a-SiC0.641N0.923 (3.017 g/cm3) | r2SCAN+rVV10 (remark: a learned potential made the glass; this method failed its lab check; its conductivities tend to be low) | thermal conductivity at 100 K from Allen-Feldman theory 0.527 W/(m K) | thermal conductivity at 150 K from Allen-Feldman theory 0.870 W/(m K) | thermal conductivity at 200 K from Allen-Feldman theory 1.13 W/(m K) | thermal conductivity at 250 K from Allen-Feldman theory 1.32 W/(m K) | thermal conductivity at 400 K from Allen-Feldman theory 1.64 W/(m K) | thermal conductivity at 500 K from Allen-Feldman theory 1.75 W/(m K)
amorphous Si95Ta5 oxynitride with 25% N | a learned potential | specific mass 2.771 g cm⁻³ | number density 73.414 atoms/nm³ | mean cation co-ordination number 4.043